{"formula": "MgZn5S4Se2", "sg": "P3m1", "xc": "GW (G₀W₀@HSE06)", "computed lowest direct bandgap [eV]": 3.271}
{"formula": "Ti2MnPt2CoAl2", "sg": "P-4m2, no. 115", "xc": "PET-OMat-S (machine-learned potential)", "lowest zone-center optical phonon frequency (negative if imaginary) [cm⁻¹]": 100.7}
{"formula": "Nb2Pt3", "sg": "Immm, no. 71", "xc": "GGA-PBEsol", "V/N [Å^3/atom]": 15.7}
{"formula": "CBrN", "sg": "Imm2, no. 44", "xc": "rVV10", "hole effective mass (harmonic mean over directions) [m_0]": 1.379}
{"formula": "Al7P5As2", "sg": "I-4m2", "xc": "r²SCAN", "formation enthalpy [eV per atom]": -0.71}
{"formula": "La6BiSbSe6", "sg": "Cm, no. 8", "xc": "GGA-PBEsol", "formation enthalpy [eV per atom]": -1.65}
{"formula": "C16H16N2S4", "sg": "P-1, no. 2", "xc": "r2SCAN+D3(BJ)", "formation enthalpy [eV per atom]": -0.03}
{"formula": "SrBi2O4", "sg": "C2/m, no. 12", "case": "-3% biaxial strain in the (100) plane, other dimensions held", "xc": "HSE06+D3", "computed energy gap [eV]": 3.89}
{"formula": "K2BaIrO4", "sg": "I-4m2, no. 119", "xc": "MACE-MPA-0 (machine-learned potential)", "compression modulus [GPa]": 51}
{"formula": "CaLaIrPt", "sg": "Amm2, no. 38", "xc": "HSE", "computed energy gap [eV]": 0.00}
{"formula": "GeBi2Sb2Se7", "sg": "P-3m1", "xc": "HSE", "electron band mass [m_0]": 0.16}
{"formula": "Rb2Cd2SbBi", "sg": "P4mm, no. 99", "case": "on the lattice of Rb2Cd2AsBi", "xc": "r²SCAN", "electronic DOS in a window of about ±0.2 eV centered on the Fermi energy [states/eV per atom]": 0.068, "G_VRH [GPa]": 11.96, "VRH-averaged elastic modulus E [GPa]": 31.86, "c11 [GPa]": 60.03, "c12 [GPa]": 17.10, "c13 [GPa]": 20.96}
{"formula": "FeV2InN", "sg": "P4/mmm, no. 123", "case": "on the lattice of FeCo2InN", "xc": "PET-OMat-S (machine-learned potential)", "compression modulus [GPa]": 263}
{"formula": "Y2ZrN3", "sg": "P-3m1, no. 164", "xc": "GGA-PBEsol", "formation enthalpy [eV per atom]": -1.94}
{"formula": "AgCu8", "sg": "P-31m, no. 162", "case": "+1% uniaxial strain along [1-100]", "xc": "GGA-PBEsol", "remark": "doubtful: the k-mesh, or the interpolation on it, may be too coarse", "electronic DOS in a window of about ±0.2 eV centered on the Fermi energy [states/eV per atom]": 0.267}
{"formula": "C6H6N2O2Te", "sg": "P-1", "case": "-2% biaxial strain in the (001) plane", "xc": "HSE06+D3(BJ)", "computed energy gap [eV]": 2.93}